Calculated properties

Calculations on the surface reaction H2(ad) → 2 H(ad) on Mo(110) with coadsorbed N(CH3)2 (4.5 nm⁻²) (surface cell area 1.12 nm²) with harmonic transition-state theory on r2SCAN+rVV10//rev-vdW-DF2 (remark: the same calculation in rev-vdW-DF2 missed its lab check on clean surfaces' barriers; it may split as it lands; the layer rearranges into a higher form than its reference, and a lower one may exist; no saddle, as the path falls straight to the products) yield a log10(kf/s⁻¹) at 200 °C of 12.1, a log10(kf/s⁻¹) at 300 °C of 11.7 and a log10(kf/s⁻¹) at 400 °C of 11.4.
Calculations on the Sn_Si defect in 4H-carborundum (4H phase, 1×10^20 cm^-3 neutral defects on hexagonal Si sites, average over crystal directions) with PBEsol (partly with r2SCAN force constants) + T-matrix and Boltzmann transport (remark: the same calculation in r2SCAN missed its lab check; from a small supercell, whose images affect the defect strongly) yield a lattice contribution to the thermal conductivity at 200 K of 239 W/(m K), a lattice contribution to the thermal conductivity at 400 K of 120 W/(m K) and a lattice contribution to the thermal conductivity at 600 K of 83.6 W/(m K).
With scalar-relativistic r2SCAN, we obtain for a free pair of neutral cadmium and mercury atoms (lowest-lying state found, unrestricted orbitals) an expectation value of S² at a separation of 0.4 Å of 0.00, an expectation value of S² at a separation of 0.45 Å of 0.19, an expectation value of S² at a separation of 0.5 Å of 2.01, an expectation value of S² at a separation of 0.6 Å of 2.01, an expectation value of S² at a separation of 0.7 Å of 2.01 and an expectation value of S² at a separation of 0.8 Å of 2.01.
With B2GP-PLYP-D3(BJ)//ωB97X-D3(BJ), we obtain for the gas-phase dissociative ionization e⁻ + Ga(OiPr)2 → Ga(OiPr) + OiPr⁺ (rearranged) + 2 e⁻ (remark: not checked against measurements) a 0 K thermochemical limit for the reaction of 7.27 eV.